Task: estimate the r²SCAN+rVV10//rev-vdW-DF2 result for the dissociation step *CH3CH → *CH3 + *CH on the (110) facet of RhAl terminated by both Al and Rh (remark: the same calculation in rev-vdW-DF2 missed its lab check).
Answer: activation barrier from the adsorbed reactant 1.43 eV

Task: estimate the rev-vdW-DF2 result for the reaction Mo(N(CH3)2)* + H* → Mo* + HN(CH3)2* on Si-terminated hexagonal MoSi2(10-11) (remark: this method missed its lab check; the saddle is only one stage's, and another may be higher; DFT didn't follow the whole path).
Answer: activation barrier from the separately adsorbed reactants 1.70 eV